{"compound": "rhombohedral Cu2NiMn3O8", "space_group": "R-3m, no. 166", "method": "r2SCAN", "mean atomic volume [Å³/atom]": 10}
{"compound": "hexagonal Ho5Tl4", "space_group": "P63/mcm, no. 193", "system": "neutral missing Tl atom, Tl-rich chemical potentials", "method": "r2SCAN", "E_form [eV]": 0.7}
{"compound": "orthorhombic Rb5YO4", "space_group": "Pmmn, no. 59", "method": "derived from HSE06, and from the study of self-trapping (r2SCAN, with the carrier's self-interaction removed), with any spin-orbit correction", "calculated bandgap with any SOC correction, minus the depth of the hole polaron level [eV]": 2.21}
{"compound": "hexagonal Y3Rh2Au3", "space_group": "P-62m, no. 189", "method": "r2SCAN", "net magnetic moment μ [μ_B/atom]": 0.0}
{"compound": "Fe3Pb2", "space_group": "R-3m", "method": "r2SCAN", "net magnetic moment μ [μ_B/atom]": 1.6}
{"compound": "willemite-type Zn2GeO4", "system": "(11-20)-oriented surface", "method": "HSE06, as a correction to r2SCAN", "remark": "about 0.8 eV less on a face of like energy", "EA (HSE06) [eV]": 5.03, "HSE06 ionization potential [eV]": 9.08}
{"compound": "Hg", "space_group": "Pm-3m", "system": "(100) surface", "method": "r2SCAN", "E_surf [J/m2]": 0.2}
{"compound": "hexagonal Hf3Ru3SnAs2", "space_group": "P-62m, no. 189", "method": "r2SCAN", "G-modulus [GPa]": 78, "Young's modulus (Y) [GPa]": 206}
{"compound": "tetragonal ScNi4As2", "space_group": "P42/mnm, no. 136", "system": "interstitial H", "method": "r2SCAN", "binding energy of a single interstitial H atom [eV]": -0.12, "effective volume of one added hydrogen atom [Å3]": 4.0, "net spin moment change of the simulation cell after inserting one hydrogen atom [μB]": 0.00}
{"compound": "monoclinic Ta4Nb2C5", "space_group": "C2/m, no. 12", "system": "interstitial N", "method": "r2SCAN", "binding energy of a single interstitial N atom [eV]": 1.12, "effective volume of one added nitrogen atom [Å3]": 0.8, "net spin moment change of the simulation cell after inserting one nitrogen atom [μB]": 0.00}
{"compound": "rhombohedral PrMo6S8", "space_group": "R-3, no. 148", "method": "r2SCAN", "G-modulus [GPa]": 48, "Young's modulus (Y) [GPa]": 123}
{"compound": "hexagonal La3CuSiS7", "space_group": "P63, no. 173", "method": "HSE06", "calculated direct gap E_g^dir [eV]": 2.81, "calculated E_g^SOC [eV]": 2.63}
{"compound": "orthorhombic Ca2Rh3Sn5", "space_group": "Cmc21, no. 36", "method": "r2SCAN", "lowest antisite pair formation energy [eV]": 0.65}
{"compound": "UFeGa5", "space_group": "P4/mmm", "system": "(112) surface", "method": "r2SCAN", "work function [eV]": 4.0}
{"compound": "Hg3In2Se6", "space_group": "R3", "method": "r2SCAN+rVV10", "shallow-donor binding energy in the hydrogenic effective-mass approximation [meV]": 3.8, "donor Bohr radius [angstrom]": 111.9, "static relative permittivity ε_r screening a point charge": 16.9}
{"compound": "orthorhombic Ce2Ga3Sn3", "space_group": "Pmmm, no. 47", "method": "r2SCAN", "ΔE_f [eV/atom]": -0.5}
{"compound": "Ga2Te3", "space_group": "Cc", "system": "(13-3) surface", "method": "r2SCAN", "E_surf [J/m2]": 0.4}
{"compound": "orthorhombic ZrGeTe4", "space_group": "Cmc21, no. 36", "method": "rev-vdW-DF2", "particle elongation (Gibbs–Wulff construction)": 1.82}
{"compound": "MoPd2", "space_group": "Immm", "system": "(001) surface", "method": "r2SCAN", "E_surf [J/m2]": 2.3}
{"compound": "monoclinic La5Ir2O12", "space_group": "C2/m, no. 12", "method": "r2SCAN", "G-modulus [GPa]": 54, "Young's modulus (Y) [GPa]": 145}
{"compound": "trigonal V2Fe7", "space_group": "P-3m1, no. 164", "method": "r2SCAN", "mean atomic volume [Å³/atom]": 12}
{"compound": "cubic AuGeTe", "space_group": "P213, no. 198", "system": "(100)-oriented surface", "method": "r2SCAN+rVV10", "work function [eV]": 4.7}
{"compound": "melilite-type Sr2ZnGe2O7", "method": "r2SCAN, Reuss's bound at 300 K", "r2SCAN Reuss-averaged bulk modulus at 300 K [GPa]": 82.6}
{"compound": "monoclinic TiTaC", "space_group": "C2/m, no. 12", "system": "(001)-oriented surface", "method": "r2SCAN", "E_surf [J/m2]": 2.4}
{"compound": "Al2Ge2O7", "space_group": "C2/c", "method": "r2SCAN", "D_calc [g/cc]": 4.10, "energy above the convex hull of competing phases [meV atom⁻¹]": 28, "cohesive energy E_c [eV/atom]": 5.64}
{"compound": "tetragonal Y2Os", "space_group": "I4/mcm, no. 140", "method": "r2SCAN", "incompressibility [GPa]": 87}
{"compound": "trigonal ordered Ge0.5Si0.5O2", "space_group": "P3121, no. 152", "system": "neutral missing O atom, O-rich chemical potentials", "method": "r2SCAN", "E_form [eV]": 4.3}
{"compound": "monoclinic Ge(SeO3)2", "space_group": "P21/c, no. 14", "method": "r2SCAN+D4", "ΔE_f [eV/atom]": -1.2}
{"compound": "alpha-NaFeO2-type SrHfN2", "space_group": "R-3m, no. 166", "system": "(10-14)-oriented surface", "method": "the study of adsorption in HSE06 (starting from r2SCAN+rVV10's structures)", "remark": "at this coverage", "HSE06-calculated hydrogen adsorption energy ΔE_H [eV]": -0.13}
{"compound": "trigonal Fe2AlO6", "space_group": "P321, no. 150", "method": "r2SCAN", "remark": "the magnetic order is undecided", "maximum on-site magnetic moment [μB]": 2.94, "saturation magnetization [T]": 0.15, "magnitude of the spin polarization at the Fermi level [%]": 83, "E(lowest non-FM order) − E(FM) [meV per magnetic atom]": -54}
{"compound": "orthorhombic HfTaN2", "space_group": "Pbcm, no. 57", "system": "isolated Cl impurity", "method": "r2SCAN", "solution energy of Cl on the N site [eV]": 2.96, "N-site substitutional solution enthalpy of Cl at solute saturation [eV]": 5.51, "volume change per Cl atom substituting for N [Å3]": 10.3}
{"compound": "hexagonal LuInO3", "space_group": "P63cm, no. 185", "system": "gap: HSE06", "method": "the Bethe-Salpeter equation (on r2SCAN's bands)", "BSE binding energy of the lowest singlet exciton [eV]": 0.260, "energy separation from S_1 to the first bright excitonic state [meV]": 58, "energy spacing from the lowest singlet exciton (S_1) to the first nondark one [meV]": 58, "total oscillator strength of the lowest bright exciton [per nm³]": 0.48, "oscillator strength of the first bright exciton along its strongest polarization direction [per nm³]": 0.7, "exciton singlet–triplet splitting [meV]": 11.4}